DFT results

We ran hybrid DFT (HSE06) on Ag at the Mg position (4-fold site) in Mg3BN3 [P4/mmm] (1 out of 24) and found that its calculated widest gap near the Fermi level is 0.537 eV, its calculated gap between filled and empty levels is 0.420 eV, its net spin moment of the cell is 1 μB and its largest spin moment on one atom is 0.275 μB. When MgLaSn [I4/mmm] is calculated with DFT (PBEsol), the volume is 27.9 Å³/atom. When Ni substituting for Co in BaCoGa6 [P4/mmm] (1 in 4) is calculated with hybrid DFT (HSE06), the substitution energy is -1.33 eV. When a neutral Se antisite on the Te site (site 2 of 3) in Hg6SeTe5 [P2] (24-atom supercell) is calculated with DFT (r2SCAN), the calculated widest gap near the Fermi level is 1.068 eV and the calculated gap between filled and empty levels is 1.068 eV. We ran r²SCAN+rVV10 on a neutral vacancy on the Ge sublattice in LaAl3Ge2 [P63/mmc] (pure-element reservoirs, 48-atom supercell) (remark: doubtful: it includes the strain energy of another functional's geometry) and found that its formation energy is 1.08 eV. When TiRuIrSn [Imm2] is calculated with DFT (PBEsol), the bulk modulus is 231 GPa. We ran DFT (r2SCAN) on Al at the Zn position in stannite Cu2ZnGeSe4 (1 out of 4) and found that its lattice constant a is 5.610 Å, its lattice constant c is 11.17 Å, its mean distance from the doped site to its 4 nearest neighbours is 2.416 Å and its change in volume per atom is 0.993 %. When a neutral vacancy on the P sublattice in PNO [I212121] (pure-element reservoirs, 48-atom supercell) is calculated with MACE-MPA-0 (machine-learned potential), the formation energy is 7.66 eV. When TiPdNiAl [F-43m] is calculated with DFT (r2SCAN), the formation energy is -0.67 eV/atom. We ran PET-OMAD-S (machine-learned potential) on YCo2Si2(100) [I4/mmm] (7.7 Å thin film) and found that its surface energy is 2.24 J/m2. When Pd2AsTe(010) [P21/c] (12.9 Å thin film) is calculated with AM05, the calculated band gap is 0.00 eV. When Cu5Co2PtNi6 [Cm] is calculated with DFT (r2SCAN), the volume is 11.3 Å³/atom. We ran DFT (r2SCAN) on Y at the Ba position in cubic perovskite BaNbO3 (1 out of 8) (remark: doubtful) and found that its substitution energy is 1.68 eV. When Pb3SnSe3Te [Amm2] is calculated with hybrid DFT (HSE06), the calculated widest gap near the Fermi level is 0.212 eV and the calculated gap between filled and empty levels is 0.212 eV. We ran CAM-B3LYP on Nb at the W position in K3HWOS4 [Pmn21] (1 out of 4) (remark: doubtful) and found that its calculated widest gap near the Fermi level is 3.400 eV. We ran hybrid DFT (HSE06) on SrAl2S4 [Cccm] and found that its calculated widest gap near the Fermi level is 5.011 eV and its calculated gap between filled and empty levels is 5.011 eV.